Simulation summary

HISS predicts that hydrogen interstitial (H_i) in a-In-Ga-Zn-O with In:Ga:Zn = 5:1:6 (mean over sites) (remark: a learned potential made the glass; not checked against measurements; in r2SCAN it would probably ionise first at some sites) has a lowest Em for one H jump from metal to metal, charge -1 of 0.87 eV. HISS predicts that an O vacancy in amorphous InGaZnO4 (cooled at 270 K/ps) (mean over sites) (remark: a learned potential made the glass; not checked against measurements) has a lowest single-hop migration barrier of the vacancy in charge state +2 of 0.70 eV.